DFT results

## tetragonal scheelite BiVO4 (space group I41/a), +1.6% biaxial strain in the (001) plane
HSE06 results
lattice parameter a: 5.191 angstrom
c lattice constant: 11.44 angstrom
theoretical density: 6.981 g/cc
average nearest-neighbour interatomic distance: 1.839 angstrom
minimum distance from O to its nearest neighbors: 1.715 angstrom
distance from oxygen to the furthest atom in its first coordination sphere: 1.715 angstrom
expt.: unstrained BiVO4 (pucherite, Pbcn): density = 6.63 g/cm³ (calculated from unit cell, X-ray); unstrained BiVO4 (tetragonal scheelite type, I41/a): a = 5.147, c = 11.722 Å